{"formula": "amorphous SiO2 with 4.1 OH per nm²", "case": "reaction O-H* + O-AlMe2* → (O)2AlMe* + CH4 (later ligand exchange; following O-H* + AlMe3 → O-AlMe2* + CH4; the grafted Al is bonded to one O and one OH of the surface), 1.45 nm² cell", "xc": "r²SCAN+rVV10", "remark": "one patch of a glass that a learned potential made", "zero-point correction to the activation barrier [eV]": -0.08, "zero-point correction to the reaction energy (to the separated products) [eV]": -0.05}
{"formula": "otherwise H-covered Si(001)-2×1", "case": "reaction NH3(g) → NH2* + H* (dissociative adsorption; NH2 goes to the Si atom and H to the Ge atom) at the two atoms of one dimer (bare Si and bare Ge), 2.36 nm² cell", "xc": "r²SCAN+rVV10", "zero-point correction to the activation barrier (from the adsorbed state) [eV]": -0.21, "zero-point correction to the transition-state energy (relative to the separated reactants) [eV]": -0.07, "zero-point correction to the adsorption energy before reaction [eV]": 0.15, "zero-point correction to the reaction energy (from the separated reactants to the product) [eV]": -0.02}
{"formula": "bare tetragonal SrTiO3(001), TiO2-ended", "case": "etch step CF3I(g) → CF3 (on 1 O and 1 Ti) + I (on 1 Ti) (CF3I breaking its C-I bond), 1.21 nm² cell", "xc": "r²SCAN+rVV10", "zero-point correction to the activation barrier (from the adsorbed state) [eV]": -0.04, "zero-point correction to the transition-state energy (relative to the separated reactants) [eV]": -0.02, "zero-point correction to the adsorption energy before reaction [eV]": 0.02, "zero-point correction to the reaction energy (from the separated reactants to the product) [eV]": 0.07}
{"formula": "Si3N4(0001) (β phase) covered by NH2 at 6.0 per nm² and NH at 6.0 per nm²", "case": "etch step (*N)2SiF2 + H(g) → (*N)SiHF2 + *N• (H• breaking the Si-N back bond, from the Si side; once the site has reacted with 1 HF; the site also has a dative bond to *NH2), 1.50 nm² surface cell", "xc": "r²SCAN+rVV10", "zero-point correction to the activation barrier (from the adsorbed state) [eV]": 0.04, "zero-point correction to the transition-state energy (relative to the separated reactants) [eV]": 0.17, "zero-point correction to the adsorption energy before reaction [eV]": 0.13, "zero-point correction to the reaction energy (from the separated reactants to the product) [eV]": 0.20}